r2SCANh predicts that In4GeS4 (space group Pa-3, #205) has an ε(0) of 11.1.
r2SCANh gives TiGaHgLaO6 (space group Pc, #7) (remark: without LO-TO splitting) a highest-frequency Γ mode without LO–TO splitting of 772 cm⁻¹.
r2SCAN with independent particles and HSE06's gap, where absorption reaches 1 per μm gives ScHgCsSe3 (space group P3m1, #156) (gap: HSE06, wavelength: 2000, thickness: 500) an E(α = 1 μm⁻¹) of 1.93 eV.
HSE06 predicts that Cu3SrGe4O12 (space group Im-3, #204) (temperature: 300) has a four-phonon scattering rate normalized to the total rate for heat-carrying phonons at 300 K (BTE at the HSE06 level) of 2.6 %.
r2SCAN gives MnF2 (space group Pa-3, #205) (temperature: 300) (remark: without scattering by spins) a maximum directional lattice thermal conductivity at 300 K from the Boltzmann transport equation with r2SCAN of 3.42 W/m·K, a directionally averaged lattice thermal conductivity κ_l at 300 K for a monoisotopic composition (Peierls–Boltzmann equation, r2SCAN) of 3.42 W/m·K, a BTE-calculated LTC along the a axis at 300 K using r2SCAN of 3.42 W/m·K, a lattice contribution to the thermal conductivity along b at 300 K (Boltzmann transport, r2SCAN meta-GGA) of 3.42 W/m·K and a c-axis lattice thermal conductivity at 300 K from the Boltzmann transport equation with r2SCAN of 3.42 W/m·K. Experimentally, MnF2 (P42/mnm) has a thermal conductivity of 7.7 W/(m K) (single crystal, along a, 300 K).
PBEsol gives PbLa6Na (space group P4/mmm, #123) an E_form of -0.08 eV per atom.
HSE06 predicts that GaIn2Mg3As3Se3 (space group Pmm2, #25) has a calculated electronic band gap of 1.30 eV.
r2SCAN predicts that NiScLiSi (space group F-43m, #216) has an incompressibility of 118 GPa.
r2SCAN gives a (110)-oriented surface of Sc2PS (space group P4/mmm, #123) a WF of 3.29 eV.
r2SCAN predicts that Ag3Cu3Cd3Sb4S12 (space group R3) (temperature: 300) has a c-axis lattice thermal conductivity at 300 K from the Boltzmann transport equation with r2SCAN of 0.97 W/m·K.
r2SCAN predicts that ZnCd2Cu4 (space group R-3, #148) has an incompressibility of 113 GPa.
r2SCAN gives ScSbO4 (space group P2/c) a r²SCAN fraction of the positive part of CTE(300 K) compensated by modes with γ_i < 0 of 4 % and an orientationally averaged coefficient of linear thermal expansion α_L at 300 K from fully quasiharmonic r²SCAN calculations of 4.5 ×10⁻⁶ K⁻¹.